DFT results

[DFT (PBE)] GaAl4P3Sb2 (R3m), (11-20) surface plane, film thickness 4.1 Å: ionization potential = 5.6 eV
[PET-OMat-S (machine-learned potential)] Hf4ZrTiN6 (C2/m): bulk modulus = 247 GPa